First-principles data

We ran r²SCAN+rVV10 on a slab model of the orthorhombic Pca21 ZrO2 (011) surface (free-standing, 8 cation layers) (c is the polar axis, O adatoms bound as peroxide, 3 per 38 Å² on each surface) (remark: not checked against measurements; the k-mesh can miss a band edge) and found that its ionization potential of the positively poled surface is 6.91 eV, its ionization energy of the negative polar surface is 7.74 eV, its electron affinity of the positive polar surface is 3.95 eV, its E_vac − E_CBM at the negative polar face is 4.78 eV and its theoretical VBM–CBM gap (counting any surface states) is 2.96 eV.

When a free-standing (011) film of 8 cation layers cut from polar orthorhombic (Pca21) HfO2 (polar axis c, with 1 × (3 O replaced by 2 N) on each face per 37 Å² cell) is calculated with one-shot HSE06 on r²SCAN+rVV10 orbitals and geometries (remark: this method missed its lab check; the k-mesh can miss a band edge), the E_vac − E_VBM(bulk) at the positive polar surface is 6.57 eV and the ionization energy (IE) from the bulk VBM at the face with negative polarization charge is 7.73 eV.

We ran one-shot HSE06 on r²SCAN+rVV10 orbitals and geometries on an isolated slab of 6 cation layers cleaved from bulk α-Ga2O3 (corundum, R-3c) along the (11-20) plane (planes indexed using lattice constants 5.0, 5.0, 13.4 Å, after adsorption of 4 H2O on each face of the 39 Å² cell) (remark: not checked against measurements; some molecules are loosely bound and turn easily; sensitive to the arrangement of H; the k-mesh can miss a band edge) and found that its IP (surface with the higher vacuum level) is 8.15 eV, its ionisation energy I measured to the lower of the slab's two vacuum levels is 8.12 eV, its electron affinity referenced to the higher of the slab's two vacuum levels is 3.22 eV, its electron affinity χ at the face with the lower vacuum level is 3.19 eV and its theoretical VBM–CBM gap (counting any surface states) is 4.93 eV.

When a slab model of the orthorhombic Pca21 Hf0.5Zr0.5O2 (001) surface (free-standing, 6 cation layers) (polar direction c, Hf/Zr/Hf/Zr plane sequence, 1×2 slab cell, O²⁻ addition (positive face) and removal (negative face), 1 of each per 53 Å² cell) is calculated with one-shot HSE06 on r²SCAN+rVV10 orbitals and geometries (remark: not checked against measurements; it may have no barrier to the lower form; only metastable; the k-mesh can miss a band edge), the ionization potential of the positively poled surface is 8.17 eV, the ionization energy of the negative polar surface is 8.80 eV, the electron affinity of the positive polar surface is 3.12 eV, the E_vac − E_CBM at the negative polar face is 3.75 eV and the theoretical VBM–CBM gap (counting any surface states) is 5.05 eV.

We ran r²SCAN+rVV10 on brookite TiO2(111) (Pbca, free-standing slab, 4 cation layers) (bare slab, Miller indices for a 9.2 × 5.4 × 5.1 Å cell) (remark: the same calculation in HSE06 missed its lab check; the k-mesh can miss a band edge) and found that its bulk-referenced ionization potential (average of the two surfaces) is 7.57 eV.

We ran one-shot HSE06 on r²SCAN+rVV10 orbitals and geometries on a free-standing (0001) film of 4 cation layers cut from layered hexagonal (P63/mmc) GaN (bare slab, Miller indices for a 3.3 × 3.3 × 4.7 Å cell) (remark: not checked against measurements; the k-mesh can miss a band edge) and found that its IP (surface with the higher vacuum level) is 5.93 eV, its ionisation energy I measured to the lower of the slab's two vacuum levels is 5.90 eV, its electron affinity referenced to the higher of the slab's two vacuum levels is 2.98 eV, its electron affinity χ at the face with the lower vacuum level is 2.95 eV and its theoretical VBM–CBM gap (counting any surface states) is 2.95 eV.

When a free-standing (001) film of 6 cation layers cut from polar orthorhombic (Pca21) Hf0.5Zr0.5O2 (polar axis c, Hf and Zr in alternate planes, 1×2 cell, with 2 × (OH⁻ added on the positive face and H⁺ added on the negative face), doped with 1 Si for Hf per 53 Å² cell, dopants in the outermost cation layer at the polarization's positive face) is calculated with r²SCAN+rVV10 (remark: not checked against measurements; sensitive to the arrangement of H; the k-mesh can miss a band edge), the ionization potential of the positively poled surface is 6.68 eV, the ionization energy of the negative polar surface is 5.87 eV, the electron affinity of the positive polar surface is 2.49 eV, the E_vac − E_CBM at the negative polar face is 1.68 eV and the theoretical VBM–CBM gap (counting any surface states) is 4.19 eV.

We ran one-shot HSE06 on r²SCAN+rVV10 orbitals and geometries on a substrate-free HfO2 film 6 cation layers thick, cut parallel to the (-111) plane of the monoclinic P21/c crystal (bare, doped with 1 Y for Hf and 1 interstitial H per 44 Å² cell, dopants in the middle layers) (remark: not checked against measurements; the k-mesh can miss a band edge) and found that its IP (surface with the higher vacuum level) is 7.59 eV, its ionisation energy I measured to the lower of the slab's two vacuum levels is 7.46 eV, its electron affinity referenced to the higher of the slab's two vacuum levels is 2.20 eV, its electron affinity χ at the face with the lower vacuum level is 2.06 eV and its theoretical VBM–CBM gap (counting any surface states) is 5.40 eV.